Simulation summary

TiZrO4 [C2/m] by PBEsol → ΔE_f -3.31 eV/atom [observed: TiZrO4 (Pbcn): formation enthalpy = -2024.1 kJ/mol (298 K)]